[r²SCAN with HSE06 band edges] Zn2Si2SbAs3 (space group C2), Li on Zn's site, in the growth that favours it most: formation energy at the VBM for charge state 0 = 1.21 eV, formation energy at the VBM for charge state -1 = 1.24 eV
[r²SCAN with HSE06 band edges] NbCu₃Se₂S₂ (space group Cmm2), Nb_Cu defect, 2a site at x = 0, y = 0, z = 0, growth conditions giving the lowest defect formation energy: formation energy at the VBM for charge state +2 = 1.94 eV, formation energy at the VBM for charge state +1 = 2.15 eV, formation energy at the VBM for charge state 0 = 3.26 eV, formation energy at the VBM for charge state -1 = 5.21 eV, formation energy at the VBM for charge state -2 = 8.05 eV
[r²SCAN with HSE06 band edges] YAG garnet, Mo_Y defect, defect formation energy minimized over growth conditions: formation energy at the VBM for charge state +3 = -5.07 eV, formation energy at the VBM for charge state +2 = -4.16 eV, formation energy at the VBM for charge state +1 = -1.96 eV, formation energy at the VBM for charge state -1 = 7.69 eV
[r²SCAN with HSE06 band edges] AcSF (space group P4/nmm), F on S's site, in the growth that favours it most: formation energy at the VBM for charge state +1 = -2.39 eV, formation energy at the VBM for charge state 0 = 0.51 eV
[r²SCAN with HSE06 band edges] Ba3Sn2O7 (space group I4/mmm), Ba vacancy, site 4e at 0 0 0.19, in the growth that favours it most (remark: further charges may be stable): formation energy at the VBM for charge state +2 = 3.89 eV, formation energy at the VBM for charge state 0 = 5.09 eV, formation energy at the VBM for charge state -1 = 5.14 eV, formation energy at the VBM for charge state -2 = 6.24 eV
[r²SCAN with HSE06 band edges] ZnY₂O₄ (space group C2/m), Li_Zn defect, defect formation energy minimized over growth conditions: formation energy at the VBM for charge state +1 = 0.65 eV, formation energy at the VBM for charge state 0 = 0.94 eV, formation energy at the VBM for charge state -1 = 1.94 eV
[r²SCAN with HSE06 band edges] ReBa₂LiN₄ (space group P2₁/m), Tb_Li defect, defect formation energy minimized over growth conditions (remark: further charges may be stable): formation energy at the VBM for charge state +2 = -2.90 eV, formation energy at the VBM for charge state +1 = -0.29 eV, formation energy at the VBM for charge state 0 = 2.48 eV
[r²SCAN+rVV10 with HSE06 band edges] CaAl2Si2-type Mg₂BaAs₂ (space group P3̄m1), Se_As defect, defect formation energy minimized over growth conditions: formation energy at the VBM for charge state +1 = -0.94 eV, formation energy at the VBM for charge state 0 = 0.70 eV
[r²SCAN with HSE06 band edges] Ti₃O₃N₂ (space group Cmcm), v_O defect, 8f site at (0, 0.04, 0.12), in equilibrium with the host's decomposition products (remark: further charges may be stable): formation energy at the VBM for charge state +2 = -2.30 eV, formation energy at the VBM for charge state +1 = 0.39 eV, formation energy at the VBM for charge state 0 = 3.11 eV
[r²SCAN+rVV10 with HSE06 band edges] GaNa₃K₆Sb₄ (space group P6₃/mmc), Si_Ga defect, defect formation energy minimized over growth conditions: formation energy at the VBM for charge state +1 = -0.58 eV
[r²SCAN with HSE06 band edges] Y4Al2O9 (space group P21/c), Mg on Al's site, site 4e at 0.35 0.68 0.89, in the growth that favours it most: formation energy at the VBM for charge state +1 = 1.25 eV, formation energy at the VBM for charge state 0 = 1.93 eV, formation energy at the VBM for charge state -1 = 3.45 eV
[r²SCAN+rVV10 with HSE06 band edges] SnBeAg₂Se₄ (space group I4̄), F_Se defect, defect formation energy minimized over growth conditions: formation energy at the VBM for charge state +1 = 1.56 eV, formation energy at the VBM for charge state 0 = 2.07 eV, formation energy at the VBM for charge state -1 = 2.63 eV